Calculated properties

formula & space group & system & method & result \\
\hline
SnSi5C6 & P31m & - & DFT (PBEsol) & lowest optical phonon at the zone centre (negative if imaginary) 186.3 cm⁻¹; mean electronic relative permittivity 7.679; long-wavelength refractive index (mean over directions) 2.771; birefringence (extraordinary less ordinary index) 0.063 \\
CaPbZr2O6 & P4/mmm & - & MACE-MPA-0 (machine-learned potential) & lowest optical phonon at the zone centre (negative if imaginary) -152.8 cm⁻¹ \\
Y3In4N7 & C2/m & - & PET-OMat-S (machine-learned potential) & lowest optical phonon at the zone centre (negative if imaginary) 94.14 cm⁻¹ \\
BiTeI & P63mc & - & r2SCAN+D3(BJ) & lowest optical phonon at the zone centre (negative if imaginary) 16.14 cm⁻¹ \\
LiIn & Fd-3m & on the lattice of LiCd & DFT-LDA & lowest optical phonon at the zone centre (negative if imaginary) 169.2 cm⁻¹ \\
AgCu2Bi & F-43m & on the lattice of AgCu2Sn & DFT (PBEsol) & lowest optical phonon at the zone centre (negative if imaginary) 101.0 cm⁻¹ \\
CuPdP & P-62m & - & PET-OMat-S (machine-learned potential) & lowest optical phonon at the zone centre (negative if imaginary) 44.08 cm⁻¹ \\
Se & P3121 & - & DFT (PBEsol) & lowest optical phonon at the zone centre (negative if imaginary) 127.3 cm⁻¹ \\